Compound & Case & Method & Remark & Binding energy (positive if bound) relative to 2 separate atoms of interstitial H 4.7 Å into the amorphous InGaZnO$_{4}$, Fermi level at the CBM of amorphous InGaZnO$_{4}$ [eV] \\
\hline
V_O–2H complex near the interface of a-Al$_{2}$O$_{3}$ on a-InGaZnO$_{4}$ & 6.4 Å deep in a-InGaZnO$_{4}$, measured from interface 1 & HSE06 & one site in one model; the defect moves or rebonds away from this site; a lower structure may be missing; includes a wider rearrangement of the stack; not checked against measurements & -1.19 \\